DFT results

Within r2SCAN+rVV10, K2Mn3S4 (space group Pccm, No. 49) is found to have a theoretical energy gap of 0.0 eV.

Within r2SCANh, Lu2AgTaO6 (space group R3, No. 146) is found to have a theoretical energy gap of 4.2 eV.

Within DD-r2SCANH with spin-orbit coupling, Li2PdTeO6 (space group R3, No. 146) is found to have a theoretical energy gap of 4.3 eV.

Within HSE06, LiMg6GaO8 (space group P4/mmm, No. 123) is found to have a theoretical energy gap of 4.5 eV.

Within HSE06, Li2SeBr6 (space group R-3) is found to have a theoretical energy gap of 3.2 eV.

Within DD-RSH-CAM with spin-orbit coupling, ZnAl2S4 (zinc aluminum sulfide) (space group P3m1, No. 156) is found to have a theoretical energy gap of 1.8 eV. Experimentally, ZnAl2S4 (layered hexagonal) has a band gap of 4.36 eV.

KNa5O3 (space group R-3m, No. 166) was studied in HSE06, where its theoretical energy gap equals 2.6 eV.

Within HSE06, NaCaSb (space group P-62m) is found to have a theoretical energy gap of 1.5 eV.

Within DD-r2SCANH, Li4SiO4 (tetralithium silicate) (space group Cmcm, No. 63) is found to have a theoretical energy gap of 9.8 eV.

RaSrTe4 (space group I422) was studied in HSE06, where its theoretical energy gap equals 1.1 eV.

Within HSE06+D3, Ni(NH3)2I2 (diamminenickel(II) iodide) (space group Imm2, No. 44) is found to have a theoretical energy gap of 3.0 eV.

Within r²SCAN, MgPd3HgIn (space group P3m1) is found to have a theoretical energy gap of 0.0 eV.